First-principles data

Crystal, Symmetry, Theory, Result
Lu2Pd2In, P4/mbm, r²SCAN, width of the hyperbolic range of photon energy 0.00 eV; chroma C* 3; lightness L* 77; redness a* 0.00; yellowness b* 3; least plasma energy over polarisations 3.32 eV
ZrCuSi, Pnma, r²SCAN+rVV10, width of the hyperbolic range of photon energy 0.00 eV; chroma C* 3; lightness L* 75; redness a* 0.00; yellowness b* 3; least plasma energy over polarisations 2.74 eV
LuTe4, P4/nmm, r²SCAN+rVV10, width of the hyperbolic range of photon energy 2.12 eV; chroma C* 20; lightness L* 81; redness a* 0.00; yellowness b* 20; least plasma energy over polarisations 0.24 eV
PbSc2Zr2O6, I4/mmm, r²SCAN, width of the hyperbolic range of photon energy 1.25 eV; chroma C* 8; lightness L* 53; redness a* 3; yellowness b* -8; least plasma energy over polarisations 0.04 eV
NaPo6Te2, R-3, r²SCAN, width of the hyperbolic range of photon energy 0.00 eV; chroma C* 2; lightness L* 90; redness a* 0.00; yellowness b* 2; least plasma energy over polarisations 3.68 eV
AcBiTe, I4/mmm, r²SCAN, width of the hyperbolic range of photon energy 1.48 eV; chroma C* 12; lightness L* 54; redness a* 8; yellowness b* -9; least plasma energy over polarisations 0.38 eV
tin ditelluride, P3m1, r²SCAN, width of the hyperbolic range of photon energy 0.00 eV; chroma C* 3; lightness L* 85; redness a* -1; yellowness b* -3; share of sunlight that a flat surface absorbs 32 %
Li2CaHg, Fm-3m, r²SCAN+rVV10, width of the hyperbolic range of photon energy 0.00 eV; chroma C* 18; lightness L* 78; redness a* 0.00; yellowness b* 18; least plasma energy over polarisations 4.82 eV
ScGa2Al3, P4/mmm, r²SCAN, width of the hyperbolic range of photon energy 0.00 eV; chroma C* 2; lightness L* 87; redness a* 1; yellowness b* -2; least plasma energy over polarisations 4.56 eV
Hf2NH2, P-3m1, r²SCAN+rVV10, width of the hyperbolic range of photon energy 0.00 eV; chroma C* 10; lightness L* 84; redness a* -2; yellowness b* 10; least plasma energy over polarisations 6.15 eV
Mg2Pt3CuBi3, P3m1, r²SCAN+rVV10, width of the hyperbolic range of photon energy 0.00 eV; chroma C* 8; lightness L* 68; redness a* 7; yellowness b* -4; least plasma energy over polarisations 4.16 eV
InTe2, P-3m1, r²SCAN, width of the hyperbolic range of photon energy 0.00 eV; chroma C* 6; lightness L* 82; redness a* -2; yellowness b* -6; least plasma energy over polarisations 5.06 eV
Ba8Pt3, R-3, r²SCAN, width of the hyperbolic range of photon energy 0.00 eV; chroma C* 12; lightness L* 69; redness a* 1; yellowness b* 12; least plasma energy over polarisations 1.21 eV
MgHgPb, I4mm, r²SCAN, width of the hyperbolic range of photon energy 0.00 eV; chroma C* 2; lightness L* 92; redness a* 0.00; yellowness b* 2; least plasma energy over polarisations 5.37 eV
Nb3S4, P63/m, r²SCAN, width of the hyperbolic range of photon energy 0.00 eV; chroma C* 4; lightness L* 71; redness a* -4; yellowness b* 0.00; least plasma energy over polarisations 0.87 eV
HfTi3CN3, Pm-3m, r²SCAN, width of the hyperbolic range of photon energy 0.00 eV; chroma C* 25; lightness L* 67; redness a* 16; yellowness b* 19; least plasma energy over polarisations 6.46 eV
CaIn3, Pm-3m, r²SCAN, width of the hyperbolic range of photon energy 0.00 eV; chroma C* 1; lightness L* 94; redness a* 0.00; yellowness b* 1; least plasma energy over polarisations 7.35 eV
YIn2Te, P4/mmm, r²SCAN+rVV10, width of the hyperbolic range of photon energy 0.00 eV; chroma C* 3; lightness L* 88; redness a* 0.00; yellowness b* 3; least plasma energy over polarisations 2.92 eV
ullmannite-type NiSbSe, -, r²SCAN, width of the hyperbolic range of photon energy 0.00 eV; chroma C* 6; lightness L* 75; redness a* 2; yellowness b* -6; least plasma energy over polarisations 2.93 eV
PdSbSe, P213, r²SCAN, width of the hyperbolic range of photon energy 0.00 eV; chroma C* 5; lightness L* 73; redness a* 3; yellowness b* -4; least plasma energy over polarisations 2.91 eV
TlTe2, P-3m1, r²SCAN+rVV10, width of the hyperbolic range of photon energy 0.00 eV; chroma C* 1; lightness L* 96; redness a* -1; yellowness b* 1; least plasma energy over polarisations 7.08 eV
BaIn4Sn4, I4/mmm, r²SCAN+rVV10, width of the hyperbolic range of photon energy 0.00 eV; chroma C* 2; lightness L* 88; redness a* -1; yellowness b* -1; least plasma energy over polarisations 2.56 eV
LiMgIn4, P4/mmm, r²SCAN, width of the hyperbolic range of photon energy 0.00 eV; chroma C* 1; lightness L* 94; redness a* 0.00; yellowness b* 1; least plasma energy over polarisations 7.38 eV
Ca2MgTl3, P4/mmm, r²SCAN, width of the hyperbolic range of photon energy 0.00 eV; chroma C* 21; lightness L* 86; redness a* 3; yellowness b* 21; least plasma energy over polarisations 5.88 eV
δ-molybdenum mononitride, P63mc, r²SCAN, width of the hyperbolic range of photon energy 0.00 eV; chroma C* 4; lightness L* 78; redness a* 2; yellowness b* 3; least plasma energy over polarisations 3.33 eV
Ti7Fe16AlSi8, Fm-3m, r²SCAN, width of the hyperbolic range of photon energy 0.00 eV; chroma C* 5; lightness L* 77; redness a* 1; yellowness b* -5; least plasma energy over polarisations 1.62 eV
BaRe2P2, I4/mmm, r²SCAN, width of the hyperbolic range of photon energy 0.60 eV; chroma C* 12; lightness L* 74; redness a* 2; yellowness b* 12; least plasma energy over polarisations 0.92 eV
Ta2Nb3, I4/mmm, r²SCAN, width of the hyperbolic range of photon energy 0.00 eV; chroma C* 4; lightness L* 75; redness a* 3; yellowness b* -3; least plasma energy over polarisations 7.37 eV
RbSn2Sb2, R-3m, r²SCAN+rVV10, width of the hyperbolic range of photon energy 0.01 eV; chroma C* 10; lightness L* 70; redness a* 4; yellowness b* -9; least plasma energy over polarisations 1.40 eV
MgCuAl2, Cmcm, r²SCAN, width of the hyperbolic range of photon energy 0.00 eV; chroma C* 6; lightness L* 84; redness a* 2; yellowness b* -5; least plasma energy over polarisations 5.55 eV
MgCu2Ge, Fm-3m, r²SCAN, width of the hyperbolic range of photon energy 0.00 eV; chroma C* 8; lightness L* 83; redness a* -1; yellowness b* -8; least plasma energy over polarisations 4.97 eV
Mg5Hg4Sb, P4/mmm, r²SCAN+rVV10, width of the hyperbolic range of photon energy 0.00 eV; chroma C* 14; lightness L* 95; redness a* -5; yellowness b* 13; least plasma energy over polarisations 6.00 eV